Relaxed structures from a DFT study of the Se vacancy at the perfect screw dislocation in ZnSe (F-43m)

They can include metastable forms and reference structures, such as a clean host or a free molecule. Learned potentials proposed many of the starting structures, and made any amorphous part.

The defect in the dipole's cell (Se287Zn288), relaxed in r2SCAN:
575
Lattice="21.2817 -19.6264 2.0022 20.5827 19.6264 -2.0039 0 0 16.0278" pbc="T T T"
Zn 30.064 10.234 -0.955
Se 13.771 9.333 -0.824
Zn 13.805 6.876 -0.691
Zn 27.704 7.02 -0.714
Se 27.725 9.467 -0.744
Zn 16.074 10.152 -0.682
Se 16.103 12.602 -0.671
Se 20.77 9.385 -0.584
Zn 23.067 10.275 -0.605
Se 23.075 12.709 -0.572
Zn 18.4 13.455 -0.574
Zn 25.395 13.536 -0.636
Se 18.456 6.098 -0.512
Se 25.392 6.202 -0.507
Zn 20.77 6.91 -0.407
Se 18.393 15.893 -0.42
Zn 20.688 16.743 -0.375
Zn 18.481 3.646 -0.324
Zn 25.401 3.757 -0.336
Se 23.1 2.957 -0.197
Se 20.606 19.188 -0.105
Se 20.953 -0.409 0.075
Zn 16.347 0.351 0.064
Zn 23.212 0.502 0.091
Se 14.085 -0.511 0.164
Se 27.824 -0.372 0.162
Zn 21.035 -2.859 0.335
Se 5.658 2.921 0.307
Se 25.703 -3.631 0.434
Zn 35.916 3.572 0.438
Zn 14.11 -2.93 0.54
Zn 28.034 -2.85 0.54
Zn 7.929 3.799 0.583
Se 33.612 2.719 0.651
Se 7.958 6.226 0.714
Se 30.399 -6.937 0.802
Zn 11.809 -6.17 0.909
Se 11.802 -3.733 0.935
Zn 31.243 6.935 0.911
Zn 32.736 -6.172 1.047
Se 32.733 -3.734 1.021
Se 10.29 9.392 0.954
Se 31.228 9.391 1.013
Zn 10.307 6.937 1.061
Zn 19.359 10.311 1.103
Se 9.47 -6.938 1.16
Zn 12.621 10.17 1.162
Se 12.679 2.724 1.321
Se 14.965 6.048 1.348
Se 28.894 6.225 1.261
Zn 26.576 10.28 1.276
Zn 14.935 13.411 1.33
Zn 35.041 -2.939 1.415
Zn 7.109 -2.849 1.425
Zn 28.861 3.795 1.393
Se 17.213 9.318 1.365
Se 24.243 9.433 1.384
Se 26.558 12.73 1.351
Zn 21.905 13.485 1.431
Se 4.778 -3.638 1.533
Zn 14.982 3.583 1.54
Zn 17.291 6.837 1.503
Zn 24.174 6.958 1.496
Se 19.585 12.658 1.458
Se 21.863 15.93 1.611
Se 19.672 2.87 1.717
Se 26.59 2.926 1.671
Se 21.834 6.332 1.716
Se 35.016 -0.52 1.799
Se 6.893 -0.376 1.814
Zn 21.915 3.854 1.789
Zn 37.281 0.33 1.904
Zn 2.297 0.434 1.903
Se 17.521 -0.457 2.09
Se 24.388 -0.373 2.109
Zn 12.794 0.288 2.075
Zn 19.792 0.426 2.051
Zn 26.65 0.505 2.116
Zn 8.999 0.634 2.245
Se 20.021 -16.802 2.268
Zn 22.308 -15.936 2.257
Zn 4.483 3.744 2.324
Se 22.286 -13.487 2.441
Se 22.212 -3.675 2.357
Zn 17.571 -2.904 2.367
Zn 24.511 -2.828 2.403
Se 37.125 2.766 2.388
Zn 17.628 -12.74 2.509
Zn 24.585 -12.633 2.503
Zn 19.932 -9.434 2.533
Se 19.93 -6.98 2.511
Zn 22.234 -6.13 2.499
Se 15.28 -3.758 2.535
Se 15.32 -13.586 2.628
Se 17.626 -10.283 2.604
Se 24.587 -10.183 2.561
Se 26.902 -6.892 2.615
Zn 15.288 -6.202 2.636
Se 29.237 -3.629 2.601
Se 9.138 3.007 2.612
Zn 26.899 -9.346 2.686
Se 31.709 -0.452 2.74
Zn 12.979 -9.456 2.81
Zn 29.233 -6.092 2.768
Zn 32.457 3.624 2.753
Se 12.971 -7.008 2.883
Se 32.41 6.084 2.867
Zn 10.655 -2.851 2.967
Zn 31.582 -2.853 2.997
Se 33.899 -7.01 3.082
Se 11.47 6.085 3.111
Zn 30.061 10.233 3.053
Zn 8.311 -6.091 3.202
Se 10.78 -0.454 3.227
Zn 11.523 3.627 3.227
Se 13.786 9.332 3.188
Zn 13.801 6.877 3.321
Zn 27.709 7.017 3.283
Se 27.721 9.466 3.269
Se 16.106 12.593 3.337
Se 36.207 -3.773 3.429
Se 8.308 -3.63 3.372
Se 30.075 3.006 3.371
Zn 16.101 10.142 3.408
Zn 23.441 10.353 3.44
Zn 25.391 13.538 3.379
Se 18.516 6.156 3.502
Se 25.406 6.191 3.48
Se 23.052 12.709 3.455
Zn 18.421 13.394 3.53
Zn 38.501 -2.944 3.611
Zn 3.583 -2.848 3.568
Se 16.206 2.803 3.593
Se 18.395 15.852 3.596
Zn 20.678 16.727 3.644
Zn 29.931 0.631 3.737
Zn 18.497 3.709 3.685
Zn 25.411 3.748 3.663
Zn 20.643 7.634 3.711
Se 23.123 2.912 3.753
Se 38.45 -0.496 3.885
Se 3.461 -0.399 3.875
Zn 33.72 0.282 3.899
Zn 40.719 0.379 3.931
Zn 5.718 0.498 3.868
Se 20.603 19.176 3.903
Se 20.952 -0.416 4.077
Zn 16.352 0.368 4.069
Zn 23.22 0.468 4.076
Se 23.484 -16.753 4.24
Se 14.091 -0.504 4.17
Se 27.824 -0.374 4.168
Zn 18.832 -15.994 4.305
Zn 21.034 -2.865 4.339
Se 5.657 2.919 4.314
Se 18.741 -3.723 4.38
Se 25.702 -3.634 4.439
Zn 35.915 3.573 4.447
Se 18.808 -13.541 4.491
Se 25.758 -13.44 4.508
Zn 21.109 -12.687 4.456
Se 21.106 -10.234 4.533
Se 23.411 -6.93 4.514
Zn 18.759 -6.174 4.512
Zn 14.112 -2.925 4.546
Zn 28.033 -2.851 4.547
Zn 16.458 -9.47 4.622
Zn 23.412 -9.385 4.558
Se 16.455 -7.019 4.629
Zn 25.722 -6.094 4.595
Zn 7.927 3.798 4.591
Zn 14.158 -12.748 4.665
Zn 28.062 -12.601 4.701
Se 28.068 -10.157 4.711
Se 33.611 2.72 4.659
Se 7.958 6.226 4.723
Se 14.142 -10.292 4.785
Se 30.397 -6.938 4.81
Zn 30.404 -9.393 4.925
Zn 11.809 -6.169 4.916
Se 11.804 -3.732 4.942
Zn 31.242 6.934 4.918
Se 32.73 -3.735 5.029
Se 10.292 9.392 4.962
Se 31.228 9.39 5.019
Zn 19.883 9.697 4.95
Zn 32.734 -6.173 5.057
Zn 10.306 6.937 5.068
Se 9.47 -6.939 5.167
Zn 12.626 10.164 5.167
Se 12.673 2.722 5.327
Se 28.893 6.224 5.265
Se 17.347 9.335 5.342
Zn 26.574 10.269 5.308
Zn 14.936 13.407 5.328
Zn 7.106 -2.852 5.434
Zn 35.038 -2.94 5.426
Zn 28.86 3.795 5.399
Se 14.952 6.04 5.355
Zn 17.254 6.895 5.442
Se 19.632 12.376 5.377
Se 26.553 12.722 5.359
Se 4.773 -3.642 5.541
Zn 14.978 3.579 5.539
Se 21.891 6.19 5.508
Zn 24.193 6.934 5.488
Se 24.252 9.412 5.464
Zn 21.812 13.44 5.496
Se 21.857 15.9 5.616
Se 19.669 2.848 5.714
Se 26.59 2.924 5.678
Zn 21.942 3.753 5.724
Se 35.013 -0.52 5.806
Se 6.888 -0.379 5.822
Zn 37.278 0.328 5.912
Zn 2.293 0.427 5.913
Se 17.516 -0.466 6.095
Se 24.389 -0.382 6.11
Zn 12.789 0.288 6.078
Zn 19.787 0.411 6.053
Zn 26.648 0.503 6.121
Se 20.02 -16.806 6.276
Zn 22.307 -15.94 6.266
Zn 8.993 0.633 6.255
Zn 4.481 3.741 6.332
Se 22.285 -13.49 6.449
Se 22.211 -3.679 6.362
Zn 17.568 -2.91 6.373
Zn 24.512 -2.834 6.409
Se 37.123 2.765 6.396
Zn 17.627 -12.741 6.516
Zn 24.584 -12.635 6.511
Zn 19.931 -9.436 6.54
Se 19.929 -6.982 6.517
Zn 22.233 -6.133 6.505
Se 15.277 -3.761 6.542
Se 15.319 -13.585 6.636
Se 17.625 -10.284 6.611
Se 24.587 -10.184 6.568
Se 26.901 -6.894 6.623
Zn 15.286 -6.204 6.642
Se 29.235 -3.629 6.609
Se 9.137 3.006 6.619
Zn 26.898 -9.347 6.694
Se 31.706 -0.452 6.748
Zn 12.978 -9.457 6.816
Zn 29.232 -6.093 6.776
Zn 32.455 3.624 6.761
Se 12.97 -7.009 6.889
Se 32.409 6.084 6.874
Zn 10.652 -2.854 6.973
Zn 31.58 -2.853 7.004
Se 33.898 -7.013 7.089
Se 11.472 6.087 7.119
Zn 30.066 10.232 7.062
Zn 8.304 -6.096 7.208
Se 10.776 -0.456 7.233
Zn 11.523 3.629 7.233
Se 13.814 9.337 7.185
Zn 13.803 6.885 7.322
Zn 27.711 7.014 7.291
Se 27.731 9.461 7.286
Zn 16.156 10.135 7.312
Se 16.123 12.587 7.325
Se 36.208 -3.775 7.434
Se 8.305 -3.635 7.378
Se 30.072 3.007 7.379
Se 20.74 9.374 7.377
Zn 18.47 13.32 7.358
Zn 25.369 13.519 7.388
Se 18.464 6.1 7.484
Se 25.409 6.186 7.488
Zn 20.793 6.939 7.548
Zn 23.008 10.225 7.459
Se 23.063 12.679 7.46
Zn 3.571 -2.866 7.583
Zn 38.507 -2.947 7.612
Se 16.189 2.781 7.597
Se 18.409 15.807 7.566
Zn 20.675 16.722 7.635
Zn 29.928 0.632 7.744
Se 23.124 2.892 7.749
Zn 18.48 3.659 7.682
Zn 25.408 3.743 7.671
Se 38.449 -0.499 7.891
Se 3.456 -0.411 7.882
Zn 33.717 0.282 7.905
Zn 40.718 0.376 7.936
Zn 5.711 0.492 7.877
Se 20.602 19.172 7.907
Se 20.952 -0.425 8.082
Zn 16.345 0.35 8.076
Zn 23.223 0.453 8.08
Se 23.482 -16.759 8.247
Se 14.082 -0.512 8.177
Se 27.821 -0.373 8.175
Zn 18.83 -15.996 8.312
Zn 21.033 -2.872 8.345
Se 5.655 2.915 8.322
Se 18.739 -3.727 8.386
Se 25.701 -3.635 8.447
Se 18.807 -13.542 8.498
Se 25.757 -13.442 8.515
Zn 21.108 -12.688 8.463
Se 21.106 -10.235 8.539
Se 23.41 -6.932 8.522
Zn 18.758 -6.177 8.519
Zn 35.913 3.573 8.454
Zn 16.457 -9.471 8.629
Zn 23.411 -9.386 8.565
Se 16.454 -7.021 8.635
Zn 25.721 -6.094 8.603
Zn 14.108 -2.931 8.554
Zn 28.031 -2.85 8.555
Zn 7.926 3.797 8.598
Zn 14.156 -12.748 8.673
Zn 28.061 -12.6 8.708
Se 28.069 -10.156 8.719
Se 33.609 2.72 8.667
Se 7.958 6.225 8.729
Se 14.141 -10.292 8.792
Se 30.397 -6.937 8.818
Zn 30.406 -9.392 8.931
Zn 11.806 -6.171 8.923
Se 11.8 -3.735 8.949
Zn 31.241 6.934 8.926
Se 32.729 -3.734 9.036
Se 10.302 9.394 8.964
Se 31.23 9.389 9.03
Zn 32.736 -6.173 9.062
Zn 10.307 6.939 9.074
Se 9.468 -6.94 9.174
Zn 12.64 10.167 9.155
Se 12.676 2.724 9.334
Se 28.893 6.224 9.276
Zn 26.547 10.274 9.302
Zn 14.954 13.407 9.317
Zn 7.102 -2.856 9.44
Zn 35.038 -2.94 9.427
Zn 28.859 3.796 9.409
Se 14.969 6.048 9.358
Se 17.28 9.336 9.364
Se 24.241 9.435 9.425
Zn 19.592 10.165 9.382
Se 19.59 12.62 9.438
Se 26.556 12.726 9.365
Se 4.774 -3.65 9.549
Zn 14.98 3.583 9.543
Zn 17.286 6.881 9.461
Zn 24.231 6.982 9.496
Zn 21.885 13.476 9.471
Se 21.938 6.132 9.576
Se 21.865 15.931 9.62
Se 19.667 2.833 9.72
Se 26.588 2.924 9.688
Zn 21.958 3.687 9.745
Se 35.012 -0.52 9.812
Se 6.889 -0.381 9.828
Zn 37.277 0.329 9.915
Zn 2.29 0.425 9.918
Se 17.513 -0.473 10.103
Se 24.387 -0.383 10.121
Zn 12.789 0.288 10.086
Zn 19.786 0.395 10.06
Zn 26.646 0.502 10.13
Se 20.019 -16.808 10.282
Zn 22.306 -15.94 10.272
Zn 8.994 0.632 10.258
Zn 4.48 3.741 10.338
Se 22.21 -3.681 10.37
Zn 17.567 -2.916 10.38
Zn 24.511 -2.835 10.418
Se 37.123 2.765 10.402
Se 22.285 -13.491 10.456
Zn 17.626 -12.741 10.523
Zn 24.584 -12.635 10.518
Zn 19.931 -9.436 10.547
Se 19.929 -6.983 10.525
Zn 22.233 -6.134 10.513
Se 15.275 -3.764 10.549
Se 15.318 -13.585 10.643
Se 17.624 -10.285 10.618
Se 24.586 -10.183 10.576
Se 26.9 -6.89 10.632
Zn 15.285 -6.206 10.649
Se 29.233 -3.627 10.617
Se 9.138 3.006 10.625
Zn 26.897 -9.344 10.701
Zn 12.979 -9.458 10.825
Zn 29.231 -6.091 10.783
Se 31.704 -0.45 10.756
Zn 32.454 3.625 10.769
Se 12.969 -7.01 10.896
Se 32.408 6.084 10.883
Zn 10.652 -2.853 10.98
Zn 31.58 -2.851 11.011
Se 33.911 -7.01 11.089
Se 11.476 6.087 11.125
Zn 30.058 10.233 11.067
Zn 8.303 -6.095 11.215
Se 10.777 -0.454 11.241
Zn 11.523 3.628 11.24
Se 13.792 9.337 11.197
Zn 13.807 6.882 11.325
Zn 27.712 7.021 11.302
Se 27.722 9.466 11.284
Zn 16.111 10.149 11.345
Se 16.108 12.599 11.344
Se 36.215 -3.776 11.433
Se 8.306 -3.633 11.385
Se 30.07 3.008 11.389
Se 20.757 9.388 11.429
Zn 23.061 10.232 11.429
Zn 18.413 13.432 11.437
Zn 25.376 13.526 11.39
Se 18.455 6.091 11.504
Se 25.409 6.19 11.503
Se 23.067 12.687 11.465
Zn 38.519 -2.962 11.578
Zn 3.582 -2.851 11.584
Se 16.189 2.78 11.603
Zn 20.757 6.935 11.56
Se 18.397 15.882 11.592
Zn 20.686 16.743 11.64
Zn 18.483 3.639 11.692
Zn 25.412 3.746 11.681
Zn 29.927 0.634 11.753
Se 23.13 2.885 11.78
Se 38.453 -0.508 11.884
Se 3.462 -0.399 11.889
Zn 33.719 0.282 11.911
Zn 40.717 0.379 11.937
Zn 5.717 0.498 11.882
Se 20.605 19.189 11.913
Se 20.952 -0.426 12.092
Zn 16.345 0.347 12.083
Zn 23.226 0.446 12.098
Se 14.082 -0.512 12.184
Se 27.818 -0.369 12.186
Se 23.481 -16.759 12.253
Zn 18.83 -15.995 12.317
Se 5.657 2.919 12.328
Se 18.739 -3.728 12.394
Zn 21.032 -2.873 12.353
Se 18.807 -13.541 12.505
Se 25.758 -13.441 12.522
Zn 21.108 -12.687 12.469
Se 21.106 -10.233 12.547
Se 23.41 -6.928 12.53
Zn 18.758 -6.178 12.527
Se 25.697 -3.625 12.461
Zn 35.914 3.574 12.46
Zn 16.458 -9.472 12.637
Zn 23.412 -9.383 12.572
Se 16.453 -7.021 12.643
Zn 25.72 -6.087 12.612
Zn 14.108 -2.931 12.561
Zn 28.03 -2.847 12.563
Zn 7.928 3.798 12.605
Zn 14.155 -12.748 12.68
Zn 28.061 -12.6 12.714
Se 28.071 -10.156 12.723
Se 33.61 2.72 12.673
Se 7.96 6.226 12.735
Se 14.142 -10.292 12.8
Se 30.402 -6.936 12.822
Zn 30.409 -9.391 12.931
Zn 11.807 -6.171 12.929
Zn 31.239 6.935 12.935
Se 11.801 -3.734 12.956
Se 32.735 -3.734 13.04
Se 10.29 9.392 12.972
Se 31.229 9.391 13.034
Zn 32.742 -6.172 13.061
Zn 10.309 6.936 13.08
Se 9.47 -6.939 13.18
Zn 12.619 10.17 13.166
Se 12.677 2.725 13.341
Se 28.889 6.227 13.288
Zn 26.55 10.277 13.303
Zn 14.937 13.415 13.334
Zn 7.106 -2.853 13.446
Zn 35.046 -2.94 13.428
Zn 28.857 3.799 13.419
Se 14.967 6.049 13.366
Se 17.273 9.343 13.378
Se 24.236 9.442 13.433
Zn 19.578 10.187 13.41
Se 26.561 12.729 13.369
Zn 17.278 6.884 13.485
Zn 24.229 6.986 13.506
Se 19.581 12.64 13.459
Zn 21.881 13.495 13.463
Se 4.776 -3.644 13.554
Zn 14.982 3.581 13.553
Se 21.925 6.155 13.593
Se 21.866 15.942 13.627
Se 19.669 2.838 13.732
Se 26.584 2.932 13.703
Se 35.017 -0.521 13.816
Se 6.892 -0.378 13.835
Zn 21.957 3.704 13.765
Zn 37.282 0.327 13.912
Zn 2.296 0.434 13.924
Se 17.514 -0.47 14.11
Zn 12.791 0.288 14.094
Zn 19.787 0.399 14.069
Zn 26.646 0.509 14.141
Se 24.38 -0.359 14.15
Se 20.019 -16.806 14.287
Zn 22.306 -15.939 14.277
Zn 8.997 0.634 14.265
Zn 4.482 3.745 14.344
Se 22.211 -3.673 14.38
Zn 17.568 -2.914 14.388
Zn 24.508 -2.817 14.432
Se 37.124 2.765 14.405
Se 22.285 -13.489 14.462
Zn 17.628 -12.739 14.53
Zn 24.584 -12.634 14.524
Se 19.93 -6.979 14.533
Zn 22.234 -6.128 14.521
Se 15.319 -13.584 14.649
Se 17.626 -10.283 14.625
Se 24.588 -10.182 14.582
Zn 19.932 -9.434 14.555
Se 26.903 -6.891 14.636
Se 15.276 -3.763 14.556
Se 29.238 -3.628 14.622
Se 9.14 3.007 14.632
Zn 26.9 -9.344 14.706
Zn 15.286 -6.206 14.657
Zn 12.978 -9.458 14.831
Zn 29.235 -6.092 14.787
Se 31.711 -0.452 14.762
Zn 32.457 3.624 14.774
Se 12.97 -7.01 14.903
Se 32.41 6.084 14.889
Zn 10.655 -2.851 14.987
Zn 31.585 -2.853 15.016
Se 33.901 -7.008 15.1
Se 11.474 6.085 15.132
Zn 8.309 -6.092 15.22
Se 10.779 -0.453 15.248
Zn 11.525 3.626 15.249
Se 36.21 -3.77 15.446
Se 8.308 -3.631 15.392
Se 30.075 3.006 15.393
Zn 38.502 -2.928 15.607
Zn 3.587 -2.845 15.588
Se 16.189 2.784 15.613
Zn 29.932 0.631 15.758
Se 38.45 -0.484 15.899
Se 3.463 -0.395 15.895
Zn 33.723 0.281 15.918
Zn 40.722 0.384 15.947
Zn 5.72 0.5 15.888
Se 23.484 -16.752 16.26
Zn 18.831 -15.994 16.323
Se 18.742 -3.721 16.403
Se 18.808 -13.54 16.511
Se 25.759 -13.439 16.528
Zn 21.109 -12.686 16.476
Se 23.412 -6.929 16.536
Zn 18.759 -6.172 16.534
Se 21.107 -10.233 16.553
Zn 16.458 -9.469 16.644
Zn 23.413 -9.383 16.578
Zn 25.722 -6.091 16.616
Zn 14.158 -12.747 16.687
Zn 28.062 -12.6 16.72
Se 28.069 -10.156 16.73
Se 16.455 -7.018 16.65
Se 14.142 -10.291 16.807
Zn 30.405 -9.391 16.943
